DFT results

With PBEsol, we obtain for Si5C (1 0 0) (I-4m2, tetragonal) (3.6 Å layer with hydrogen surface passivation) a calculated smallest direct gap of 0.825 eV.
Calculations on the (11-20) surface of CuPt-ordered Ga2AsSb (R3m) (4.2 Å film) with PBE yield a calculated smallest direct gap of 1.643 eV. Experimentally, bulk GaAs0.5Sb0.5 (alloy, F-43m) has a band gap of 0.81 eV.
With HSE06@PBE, we obtain for ordered InSe0.5S0.5 (R3m, rhombohedral) a calculated smallest direct gap of 0.969 eV.
Calculations on TaNbO5 (Cm, monoclinic) with HSE06 yield a calculated smallest direct gap of 4.259 eV.
With HSE06, we obtain for the (1 0 1) facet of rutile (TiO2) (7.5-Å-thick slab) a calculated smallest direct gap of 3.339 eV. In experiments on bulk TiO2 (rutile, P42/mnm), the smallest direct gap is 3.2 eV.
With HSE06, we obtain for ScCu2GaO4 (11-20) (P-3m1, trigonal) (4.6-Å-thick slab) a calculated smallest direct gap of 2.236 eV.
With PBE, we obtain for ferroelectric LiNbO3 a calculated smallest direct gap of 3.574 eV. In experiments on it, the smallest direct gap is 3.8 eV (single crystal, optical absorption).
Calculations on ordered HgS0.5Se0.5 (11-20) (P3m1, trigonal) (4.3-Å-thick slab) with PBE yield a calculated smallest direct gap of 1.525 eV.
Calculations on ordered ZnS0.5Se0.5 (P3m1, trigonal) with r2SCAN yield a calculated smallest direct gap of 1.954 eV.
Calculations on the (11-20) surface of GeSi2C2Sn (P3m1) (7.1 Å film) with PBE yield a calculated smallest direct gap of 0.146 eV.
Calculations on a two-dimensional (2D) nanosheet of ordered InTe0.5Se0.5 (Cm, monoclinic) (1 ML) with r2SCAN+D3(BJ) yield a calculated smallest direct gap of 1.877 eV.
With PBE+D3(BJ), we obtain for a two-dimensional (2D) nanosheet of BiVC2 (P63mc, hexagonal) (1 ML) a calculated smallest direct gap of 1.380 eV.